Calculated properties

Crystal; Space group; Theory; Remark; Result; experiment
portlandite (Ca(OH)2); -; RPBE; -; frequency of the highest optical mode at Γ with LO–TO splitting 3751 cm-1; -
geikielite (MgTiO3); R-3; RPBE; -; frequency of the highest optical mode at Γ with LO–TO splitting 765 cm-1; -
xenotime TbPO4; -; r2SCAN+D3; -; frequency of the highest optical mode at Γ with LO–TO splitting 1189 cm-1; -
NdVO4; I41/amd; HSEsol; -; frequency of the highest optical mode at Γ with LO–TO splitting 994 cm-1; -
cubic Mg2Si; -; GGA-PBEsol; -; "frequency of the highest optical mode at Γ with LO–TO splitting 341 cm-1; zone-centre longitudinal optic mode frequency 341 cm-1"; zone-centre LO phonon 350 cm⁻¹ (300 K, free-carrier Drude term subtracted, dispersive Fourier reflection spectroscopy)
Si-I; -; r2SCAN-L; the same as without the splitting, since it has no polar mode; frequency of the highest optical mode at Γ with LO–TO splitting 515 cm-1; zone-centre LO phonon 517 cm⁻¹ (298 K)
zinc-blende BP; -; RPBE; -; "frequency of the highest optical mode at Γ with LO–TO splitting 794 cm-1; zone-centre longitudinal optic mode frequency 794 cm-1"; zone-centre LO phonon 829 cm⁻¹ (zincblende)
Nb2AlC MAX phase; -; revTPSS; the same as without the splitting, since it is a metal in revTPSS; frequency of the highest optical mode at Γ with LO–TO splitting 654 cm-1; -